DFT results

amorphous InGaZnO4, O atom (bonded to 3 In and 1 Ga; 3.34 Å from the defect) at an O vacancy holding two H (charge +2; as one H on metal and a hydroxyl; the missing O was bonded to 3 In; nearest metals In at 2.0 Å, In at 2.1 Å, In at 2.3 Å, Zn at 3.1 Å and In at 3.2 Å); r2SCAN (remark: such values missed their lab check; a learned potential made the glass); C_Q(¹⁷O): 2.59 MHz; electric-field-gradient (EFG) asymmetry η: 0.15